DFT results

Calculations on bilayer MoSSe at the midpoint between AbA/BcB and AbA/CaC stacking (bottom layer Se-Mo-S, top layer S-Mo-Se, read upward) (compressive normal stress of 4 GPa across the layers, letters run bottom to top, capital letters denote anions) with HSE06-D3(BJ) on r²SCAN+rVV10 geometries (remark: not checked against measurements; sensitive to the layer spacing, which this method didn't relax) yield a relative enthalpy ΔH with respect to AbA BcB stacking of 51.64 meV per unit cell.